Simulation summary

Q: What does r2SCAN+rVV10 give for Cs1 H4 In1 [I-42m, #121]?
A: The net magnetic moment is 0.00 μB per atom.

Q: What does r2SCAN+rVV10 give for CaB2C6 [P6/mmm]?
A: The least plasma energy over polarisations is 0.78 eV, the share of sunlight that a flat surface absorbs is 57 %, the plasmonic quality −ε1/ε2 at 633 nm is 0.30, the reflectance at 633 nm is 47 % and the contrast of the reflectance between polarisations at 633 nm is 49 points.

Q: What does r2SCAN, on the structure from r2SCAN+rVV10, of the electrons alone, at long wavelengths give for I1 Na1 Sn1 Te1 [Pmm2, #25]?
A: The refractive index in r2SCAN is 4.005 and the birefringence in r2SCAN is 2.277.

Q: What does r2SCAN+rVV10 give for Ca1 Mn2 N2 [P-3m1, #164]?
A: The net magnetic moment is 0.00 μB per atom.

Task: estimate the r2SCAN+rVV10 result for N1 Ru1 Sr1 [P42/mmc, #131] (remark: the magnetic order is undecided).
Answer: largest atomic moment 0.22 μB, magnetisation 0.00 T, size of the spin polarisation at Fermi level 0.0 % and lead of parallel spins over the best other order -1 meV per magnetic atom

Q: What does r2SCAN meta-GGA give for Ni1 P1 Rh1 [P-62m, #189]?
A: The density is 9.01 g/cm³, the energy above competing phases is 71 meV/atom, the cohesive energy is 5.13 eV/atom and the states at Fermi level is 0.42 per eV per atom.

Q: What does r2SCAN meta-GGA give for H1 Te4 Zr5 [I4/m, #87]?
A: The spin polarisation of the current, negative for the minority spin is 0.0 %, the lowest plasma frequency of any direction is 2.28 eV, the highest plasma frequency in r2SCAN is 2.82 eV, the resistivity times mean free path is 33.0 10⁻¹⁶ Ω m², the resistivity times mean free path, along the best axis is 24.7 10⁻¹⁶ Ω m² and the resistivity times mean free path, along the worst axis is 39.7 10⁻¹⁶ Ω m².

Task: estimate the r2SCAN, of the electrons alone, at long wavelengths result for antiferroelectric NaCN [Pmmn, #59].
Answer: refractive index 1.483 and birefringence 0.127
When NaCN (Fm-3m) is measured, the refractive index is 1.452 (at 589 nm, 298 K).

Task: estimate the r2SCAN+rVV10 result for antifluorite Rb2O.
Answer: calculated least direct gap 2.49 eV

Q: What does r2SCAN+rVV10 give for Au1 Cl3 Cs1 [I4/mcm, #140] (no spin)?
A: The density is 5.05 g/cm³, the cohesive energy is 3.02 eV/atom and the states at Fermi level is 0.072 per eV per atom.

Task: estimate the HSE06 hybrid DFT result for Ba1 H2 Si1 [Pnma, #62].
Answer: calculated band gap 0.46 eV

Task: estimate the r2SCAN meta-GGA result for Li2VP2 [P-4m2] (remark: the magnetic order is undecided).
Answer: largest atomic moment 1.27 μB, magnetisation 0.13 T, size of the spin polarisation at Fermi level 100 % and lead of parallel spins over the best other order 2.9 meV per magnetic atom

Task: estimate the r2SCAN meta-GGA result for Ba1 Cd1 H1 Sb1 [P-3m1, #164].
Answer: net magnetic moment 0.00 μB per atom

Q: What does HSE06 hybrid DFT give for Al3 Li2 N1 O4 [Cmc21, #36]?
A: The calculated band gap is 5.61 eV.

Task: estimate the r2SCAN meta-GGA result for 3R-AgGaO2.
Answer: lowest frequency by r2SCAN among the optical phonons at the zone's centre and the waves that double the cell 33 cm⁻¹

Q: What does HSE06 hybrid DFT give for Fe1 P1 S1 [P21/c, #14]?
A: The calculated least direct gap is 1.67 eV.